CaIn2Te4 (space group Cccm) by r²SCAN -> density ρ 5.31 g/cm^3, decomposition energy ΔEd (compound minus competing phases) 36 meV atom⁻¹, cohesive energy (E_coh) 3.11 eV/atom